r2SCAN predicts that a (001)-oriented ZrCrSi surface (space group Pnma) (Zr termination above Si) has a work function of 3.8 eV.